Calculated properties

DFT (PBEsol) gives Sn4S6SeTe (R3m) a lowest optical phonon at the zone centre (negative if imaginary) of 48.42 cm⁻¹.
PET-MAD-S 1.6 (machine-learned potential) gives CdInAlTe4 (I-4) a lowest optical phonon at the zone centre (negative if imaginary) of 51.85 cm⁻¹.